First-principles data

aqueous [VF2(H2O)4] complex, octahedral, spin multiplicity 4; B3LYP-D4/C-PCM with no outer waters; bond length from V to F: 2.026 Å; shortest bond length from V to water: 2.205 Å; longest bond length from V to water: 2.218 Å